First-principles data

BaSnTeO6 (P312), (2-1-12) surface
functional: r²SCAN
surface energy: 0.9 J/m2

ordered Sr0.5Ca0.5Ga2I4 (I-4)
functional: r²SCAN
formation energy: -0.9 eV/atom

BaAs2O6 (P-31m)
functional: DD-RSH-CAM with spin-orbit coupling
calculated excess of the least direct gap over the band gap by DD-RSH-CAM: 0.25 eV

Sc3ZnAl7Ge (Pmmm)
functional: r²SCAN
bulk modulus: 92 GPa